| Formula | Space group | Case | Functional | Remark | Energy of substitution [eV] |
|---|---|---|---|---|---|
| TaV2SnS8 | P2/m | substitutional Al impurity at the vanadium site (Al_{V}) (site 2 of 2), 1/4 substitution | DFT (LDA) | doubtful: it includes the strain energy of another functional's geometry | 0.00 |
| Cr3Si-type Nb3Pt | - | substitutional vanadium impurity at the Pt site, 1/8 substitution | PET-OMat-S (machine-learned potential) | - | 1.74 |
| Rh6SnSb | Fm-3m | substitutional In impurity at the Sn site (In_{Sn}), 1/4 substitution | r²SCAN+SOC | doubtful: it includes the strain energy of another functional's geometry | 0.42 |
| In2GaAl3As6 | P1 | Si substituting for Al (site 2 of 3), 1 in 12 | DFT-PBEsol | doubtful | 1.44 |
| ZrSnS2Se2 | C2/m | substitutional Cl impurity at the Se site (Cl_{Se}) (next to 1 Sn and 2 Zr), 1/8 substitution | SOGGA | doubtful: it includes the strain energy of another functional's geometry | -1.44 |
| Ca2Rh3Pt | R-3m | substitutional Ag impurity at the Rh site (Ag_{Rh}), 1/12 substitution | OFR2 | doubtful: it includes the strain energy of another functional's geometry | 0.12 |
| InAl4AsSb4 | R3m | Mg substituting for In, 1 in 4 | SevenNet-0 (machine-learned potential) | - | -0.53 |
| La12AgAl3 | P4/mmm | Cd substituting for Al (site 2 of 2), 1 in 6 | DFT-PBEsol | - | 0.28 |
| CaIn5O8 | F-43m | Pb substituting for In (4-fold site), 1 in 20 | optB88-vdW | doubtful: it includes the strain energy of another functional's geometry | -0.05 |
| Ca2LaCu | P4mm | substitutional Au impurity at the Cu site (Au_{Cu}), 1/8 substitution | PET-OMat-S (machine-learned potential) | - | -1.44 |
| Pd2NiAu | P4/mmm | substitutional Zn impurity at the Au site (Zn_{Au}), 1/8 substitution | DFT-PBEsol | - | -0.87 |
| Zr3NbCu2 | P4/mmm | substitutional Sc impurity at the Nb site (Sc_{Nb}), 1/4 substitution | DFT (r2SCAN) | - | -0.14 |
| HfMoFe4 | F-43m | substitutional Zr impurity at the Hf site (Zr_{Hf}), 1/4 substitution | MACE-MPA-0 (machine-learned potential) | - | 0.30 |
| rock-salt PbSe | Fm-3m | Ca substituting for Pb, 1 in 16 | optB88-vdW | doubtful: it includes the strain energy of another functional's geometry | -3.00 |
| ordered In0.75Ga0.25As | Amm2 | substitutional Ge impurity at the As site (Ge_{As}) (site 4 of 5), 1/16 substitution | DFT (LDA) | doubtful: it includes the strain energy of another functional's geometry | 1.10 |
| CrHfCN | Cm | substitutional Mn impurity at the Cr site (Mn_{Cr}), 1/8 substitution | r²SCAN+rVV10 | doubtful: it includes the strain energy of another functional's geometry | 0.71 |
| TiFe2Al5 | I4/mmm | substitutional Cd impurity at the Al site (Cd_{Al}) (13-fold site), 1/20 substitution | optB88-vdW | doubtful: it includes the strain energy of another functional's geometry | 1.24 |
| Sc2ZnGa | P4/mmm | substitutional Si impurity at the Ga site (Si_{Ga}), 1/8 substitution | r²SCAN+SOC | - | 0.06 |
| MnP-type WP | - | substitutional Br impurity at the P site (Br_{P}), 1/16 substitution | PET-OMAD-S (machine-learned potential) | - | 3.62 |
| CuAuF5 | C2/c | substitutional Cr impurity at the Cu site (Cr_{Cu}), 1/4 substitution | DFT (LDA) | doubtful: it includes the strain energy of another functional's geometry | -4.62 |
| ordered Ga0.75Al0.25As | Pmm2 | substitutional Ge impurity at the Ga site (Ge_{Ga}) (site 2 of 2), 1/12 substitution | DFT (LDA) | doubtful | 1.47 |
| CoPd3Si4 | Pm | substitutional Bi impurity at the Si site (Bi_{Si}) (site 4 of 4), 1/16 substitution | PET-OMat-S (machine-learned potential) | - | 2.01 |
| Zn3Al2Sn3N8 | P-4 | substitutional Sc impurity at the Al site (Sc_{Al}) (site 2 of 2), 1/4 substitution | DFT-PBEsol | - | -0.44 |
| trirutile Ta2VO6 | - | substitutional P impurity at the O site (P_{O}) (site 2 of 2), 1/24 substitution | DFT-PBEsol | not the ground state | 6.23 |